Calculated properties

| Crystal | Space group | System | Functional | Result |
|---|---|---|---|---|
| NaAgCdPbO4 | I-4 | - | revTPSS | density of electronic states g(E) within roughly 0.4 eV on either side of the Fermi level 0.521 states/eV per atom |
| SrInBi2 | C2/m | - | vdW-DF-cx | density of electronic states g(E) within roughly 0.4 eV on either side of the Fermi level 0.451 states/eV per atom |
| Zr₃Nb₂MoN₆ | P3m1, #156 | - | r²SCAN | density of electronic states g(E) within roughly 0.4 eV on either side of the Fermi level 0.386 states/eV per atom |
| Ti₃Mo₂Ge₃C₈ | P3m1, #156 | - | LDA | density of electronic states g(E) within roughly 0.4 eV on either side of the Fermi level 0.348 states/eV per atom |
| Sr4Ir4CdInSi2 | I4mm | - | GGA-PBEsol | density of electronic states g(E) within roughly 0.4 eV on either side of the Fermi level 0.413 states/eV per atom; Hill shear modulus 35.10 GPa; aggregate Young's modulus Y (VRH) 85.94 GPa; maximum zone-centre vibrational frequency of the computational cell 382.2 cm-1; energy of mixing ΔE_mix (reference states: Sr₂Ir₂InSi and Sr₂Ir₂CdSi, both in space group P4mm) -0.304 meV/atom; νH 0.224 |
| Pt₆SnPb₅ | R32, #155 | - | HSE06 | density of electronic states g(E) within roughly 0.4 eV on either side of the Fermi level 0.360 states/eV per atom; maximum zone-centre vibrational frequency of the computational cell 173.8 cm-1; energy of mixing ΔE_mix (reference states: PtSn and PtPb, both in space group P63/mmc) 0.721 meV/atom |
| strontium disilicide | P-3m1, #164 | - | TM | density of electronic states g(E) within roughly 0.4 eV on either side of the Fermi level 0.264 states/eV per atom |
| PtPdSe₄ | P-1, #2 | - | optPBE-vdW | density of electronic states g(E) within roughly 0.4 eV on either side of the Fermi level 0.362 states/eV per atom |
| ZrScRu₂Co₄C₂ | I4/mmm, #139 | - | LDA | density of electronic states g(E) within roughly 0.4 eV on either side of the Fermi level 0.586 states/eV per atom; spin polarisation near the Fermi level -12.21 %; largest local spin magnetic moment μ_spin 0.243 Bohr magnetons |
| Sc2ZrPdPt2 | C2/c | -1% biaxial strain in the (001) plane | HSE06 | density of electronic states g(E) within roughly 0.4 eV on either side of the Fermi level 0.381 states/eV per atom; elastic strain energy 3.027 meV/atom; average in-plane stress (tensile positive) -2.597 GPa |
| Mg₂Y₆Ga₃Si | I4mm, #107 | - | GGA-PBEsol | density of electronic states g(E) within roughly 0.4 eV on either side of the Fermi level 0.672 states/eV per atom |
| NbWRu6Si4 | I4/mmm | at 2 GPa | r²SCAN | density of electronic states g(E) within roughly 0.4 eV on either side of the Fermi level 0.458 states/eV per atom |
| Ga₃In₂Bi₃Sb₂ | C2, #5 | - | r2SCAN+SOC | density of electronic states g(E) within roughly 0.4 eV on either side of the Fermi level 0.072 states/eV per atom |
| Nb₂VCN₂ | Amm2, #38 | - | AM05 | density of electronic states g(E) within roughly 0.4 eV on either side of the Fermi level 0.475 states/eV per atom |
| Ca₂La₄Pd₃Pt₃ | I4/mmm, #139 | - | HSE06 | density of electronic states g(E) within roughly 0.4 eV on either side of the Fermi level 0.462 states/eV per atom |
| FeB-type HfSi | Pnma | - | LDA | density of electronic states g(E) within roughly 0.4 eV on either side of the Fermi level 0.286 states/eV per atom |
| NiCu₅ | C2/m, #12 | - | LDA | density of electronic states g(E) within roughly 0.4 eV on either side of the Fermi level 0.452 states/eV per atom |
| TaW₅Li₄ | Cmmm, #65 | - | LDA | density of electronic states g(E) within roughly 0.4 eV on either side of the Fermi level 0.839 states/eV per atom |
| Fe3GaSb2 | P6/mmm | - | HSE12 | density of electronic states g(E) within roughly 0.4 eV on either side of the Fermi level 0.376 states/eV per atom; largest local spin magnetic moment μ_spin 3.191 Bohr magnetons |
| Y6Pd2LiAg3 | I4mm | - | SCAN | density of electronic states g(E) within roughly 0.4 eV on either side of the Fermi level 0.664 states/eV per atom |
| V₆CN₅ | Amm2, #38 | on the lattice of Ta6CN5 | N12 | density of electronic states g(E) within roughly 0.4 eV on either side of the Fermi level 0.361 states/eV per atom |
| Mg₆HgO₇ | I4/mmm, #139 | - | v2-sregTM | density of electronic states g(E) within roughly 0.4 eV on either side of the Fermi level 0.027 states/eV per atom |
| FeIr₃ | P4/mmm, #123 | +1.2% biaxial strain in the (110) plane | GGA-PBEsol | density of electronic states g(E) within roughly 0.4 eV on either side of the Fermi level 1.100 states/eV per atom; maximum zone-centre vibrational frequency of the computational cell 229.2 cm-1; largest local spin magnetic moment μ_spin 2.414 Bohr magnetons; elastic strain energy 8.098 meV/atom; average in-plane stress (tensile positive) 7.798 GPa |
| ordered Mg₀.₂₅Cd₀.₇₅Ge₂ | R-3m, #166 | - | LDA | density of electronic states g(E) within roughly 0.4 eV on either side of the Fermi level 0.312 states/eV per atom; energy of mixing ΔE_mix (reference states: MgGe₂ and CdGe₂, both in space group R-3m) 4.436 meV/atom |
| Nb₂NiAl₈ | P4/mmm, #123 | - | GGA-PBEsol | density of electronic states g(E) within roughly 0.4 eV on either side of the Fermi level 0.543 states/eV per atom; Hill shear modulus 70.12 GPa; aggregate Young's modulus Y (VRH) 177.9 GPa; C11 213.8 GPa; C12 69.73 GPa; C13 97.72 GPa |
| ZrAlB₄ | Pmma, #51 | 2 + 2 superlattice | r2SCAN+D3(BJ)-ATM | density of electronic states g(E) within roughly 0.4 eV on either side of the Fermi level 0.151 states/eV per atom |
| RuRhPt₄Al₆ | I4/mmm, #139 | - | BEEF-vdW | density of electronic states g(E) within roughly 0.4 eV on either side of the Fermi level 0.289 states/eV per atom |
| WAl₅ | R-3c, #167 | - | GGA-PBEsol | density of electronic states g(E) within roughly 0.4 eV on either side of the Fermi level 0.270 states/eV per atom |
| Y3Au3Ag3Al2Ga | Imm2 | - | GGA-PBEsol | density of electronic states g(E) within roughly 0.4 eV on either side of the Fermi level 0.381 states/eV per atom; maximum zone-centre vibrational frequency of the computational cell 220.9 cm-1; energy of mixing ΔE_mix (reference states: YAuAgAl and YAuAgGa, both in space group F-43m) -5.695 meV/atom |
| RuGa₂ | P4/mmm, #123 | - | GGA-PBEsol | density of electronic states g(E) within roughly 0.4 eV on either side of the Fermi level 0.388 states/eV per atom; Hill shear modulus 72.45 GPa; aggregate Young's modulus Y (VRH) 186.5 GPa; maximum zone-centre vibrational frequency of the computational cell 321.5 cm-1; unscreened plasma energy averaged over polarisation directions 6.562 eV; basal-plane Drude plasma energy ħω_p 6.870 eV |
| LaZnAl | Imm2, #44 | - | r2SCAN+SOC | density of electronic states g(E) within roughly 0.4 eV on either side of the Fermi level 0.517 states/eV per atom |
| ScInSnAl | P-1, #2 | - | HISS | density of electronic states g(E) within roughly 0.4 eV on either side of the Fermi level 0.340 states/eV per atom |